DFT results

AlGa3N4 (space group P3m1, No. 156) by PBEsol => hole mass (harmonic mean over directions) 0.537 m_e
AlGa5N6 (space group P3m1, No. 156), under biaxial strain of +2.4% in the (0001) plane, other dimensions fixed by PBEsol => calculated smallest direct gap 1.850 eV
Al3AsGa2P4 (space group R3m, No. 160) by PBE (remark: doubtful) => mean electron mass 0.37 m_e
Ge2SSe (space group P21/c, No. 14) by rVV10 => hole mass (harmonic mean over directions) 0.480 m_e, shear modulus (Hill average) 16.21 GPa, Young's modulus (Hill average) 40.97 GPa, highest zone-centre vibration of the computed cell 278.4 cm⁻¹, energy relative to the Pm order -1.312 meV/atom, Poisson's ratio (Hill average) 0.264
BiSbTe3, sheet by r²SCAN (remark: doubtful) => electron affinity 4.4 eV
CoFe2Pd (space group Pmmm, No. 47) by PBEsol => volume 12 Å³/atom
Pb2Hg2SeTe3 (space group Pm) by PBEsol => energy of formation -0.2 eV/atom
Br6HgK2Mg (space group P4/mmm, No. 123), pressurized to 4.5 GPa by PBEsol => calculated band gap 0.0 eV
Mn2O8Se3 (space group C2/c, No. 15) by PBE+U => net moment 0.0 μB/atom
PdSe (space group P63/mmc, No. 194), [0001] axis strained uniaxially by +2% by PBEsol => calculated band gap 0.0 eV; vs experiment: PdSe (B34, P42/m): band gap 0.2 eV (polycrystal, thermal gap, n-type)
GeN8Si3Sn2 (space group Pm, No. 6) by GLLB-SC => mean electron mass 0.35 m_e
F12K2TlV3 (space group R-3m, No. 166) by PBE+U => lattice constant a 7.639 Å, lattice constant c 18.45 Å